Computed values

ZnLaPS (R3̄m), neutral vacancy on the phosphorus sublattice (VP), 32-atom simulation cell; r2SCAN; average outward relaxation of the first-neighbor shell around the defect: -0.130 Å; maximum host-atom displacement: 1.244 Å
BaPt2Ga2 (P4/nmm), (100) surface, 6.7 Å film; HISS; WF: 3.49 eV
CdRb₂FCl₃(100) surface (Immm), t_film = 11.1 Å; PBEsol; IP: 5.99 eV
6R-TaSe₂ (R3m); v2-sregTM; density of electronic states g(E) within roughly 0.4 eV on either side of the Fermi level: 0.547 states/eV per atom
Ba3Sc2O7 (I4/mmm), neutral Ba vacancy (9-fold site), 60-atom cell, from the pure elements; AM05 (remark: doubtful: it includes the strain energy of another functional's geometry); E_f: 8.71 eV
ordered Cd₀.₂Hg₀.₈Se₀.₆Te₀.₄(100) surface (Imm2), t_film = 4.5 Å; HSEsol; calculated E_g (direct): 1.797 eV
ordered In₀.₂₅Al₀.₇₅As₀.₇₅Sb₀.₂₅ (P3m1); LDA; hole effective mass (harmonic mean over directions): 0.160 m_0
TiPdZn2 (F-43m), Ag substituting for Pd, 1 in 8; HSE06; density of electronic states g(E) within roughly 0.4 eV on either side of the Fermi level: 0.329 states/eV per atom